rev-vdW-DF2 gives atomic H adsorbed on Ru(10-15) precovered with 1.8 (EtCp) per nm² (1.69 nm² cell) (remark: this method missed its lab check on clean surfaces; the clean surface's cell may differ in width) a change in adsorbate binding energy from the clean surface (positive = weakened, negative = strengthened) of -0.05 eV.